Computed values

At the DFT-HSE06 level, n = 2 Ruddlesden–Popper phase SrPr2Al2O7 (remark: 4f levels left out) shows a calculated band gap Eg of 4.54 eV.